Calculated properties

According to PET-OMat-S (machine-learned potential), HfMoSi₄Zr₂ (space group Pm) has an E_f of -0.7 eV atom⁻¹.
According to GGA-PBEsol, ScGaAl2N4 (space group Pm) (+4.5% biaxial strain in the (010) plane, other dimensions held) has a static dielectric constant κ of 12.
According to SevenNet-l3i5 (machine-learned potential), NbSi₆Ta₂ (space group C222) (biaxially strained by +2% in the (001) plane) has a ΔE vs. the undeformed cell of 10.13 meV atom⁻¹ and an average in-plane stress (tensile positive) of 5.242 GPa.
According to rev-vdW-DF2, GePb₃Se₄ (space group Cm) (3 GPa) has a hole effective mass (harmonic mean over directions) of 0.251 mₑ.